Calculations on vanadium dioxide [Pca2₁] with r2SCAN+U yield a valence band effective density of states Nv at 300 K of 1.4e+20 cm^-3, a valence-band separation Ev1 − Ev2 within the VBM spin channel of 0.09 eV and an absolute VBM↑–VBM↓ separation of 1.50 eV. With r²SCAN, we obtain for potassium hexafluorocuprate(III) [P2₁/c] a mean K Bader volume of 19.3 Å3, a mean Cu Bader volume of 7.0 Å3 and a mean F Bader volume of 15.8 Å3.